{"compound": "initially bare Si(100), with buckled dimers (p(2×2)), then modified (added HF: 6.8 per nm²)", "system": "recoil ejection of F from the surface, kick along the outward normal to the F atom, which has 1 F-Si bond to the surface and is outermost, 1.18 nm² cell at 0 K", "method": "r²SCAN molecular dynamics", "remark": "this method missed its lab check on differences between elements' cohesive energies", "recoil energy threshold [eV]": 8.40, "recoil threshold energy normalised by the frozen-atom removal energy": 1.25}